Calculated properties

Compound & Method & Remark & Result \\
\hline
amorphous ZrO$_2$-doped SiO$_2$ (18 mol% ZrO$_2$) & DFT-r2SCAN & a learned potential made the glass & static dielectric constant 5.42 \\
amorphous Al$_2$O$_3$-HfO$_2$-MgO (molar ratio 23.5:40.7:35.8) & DFT-r2SCAN & a learned potential made the glass & static dielectric constant 13.2 \\
amorphous Ti35La32Zr18Si15 oxide & DFT-r2SCAN & a learned potential made the glass & static dielectric constant 22.7 \\
amorphous Si$_{0.58}$H$_{0.42}$ (density 1.776 g/cm³) & r²SCAN+rVV10 & a learned potential made the glass & Young's modulus E 47.4 GPa; CN_avg 4.00; mean bond length 2.348 Å; formation energy 0.167 eV atom⁻¹; P 0.44 GPa \\
amorphous In$_2$O$_3$-SnO$_2$-Ga$_2$O$_3$-Al$_2$O$_3$ (molar ratio 38.4:40:14.4:7.2) & r²SCAN with HSE06's shift & a learned potential made the glass & index of refraction at 633 nm 2.032 \\
amorphous Ge13Sb9Te71Se7 & r²SCAN with HSE06's shift & a learned potential made the glass & index of refraction at 1550 nm 4.557 \\
amorphous Ge38As19Se43 & r²SCAN+rVV10 & a learned potential made the glass & mass per unit volume 4.697 g/cm³; Young's modulus E 29.5 GPa; CN_avg 2.94; mean bond length 2.446 Å; formation energy -0.0891 eV atom⁻¹ \\
amorphous Hf$_{0.65}$Si$_{0.35}$O$_{0.94}$N$_{0.71}$ & r²SCAN with HSE06's shift & a learned potential made the glass & theoretical Tauc bandgap E$_g$ 3.79 eV; index of refraction at 633 nm 2.207 \\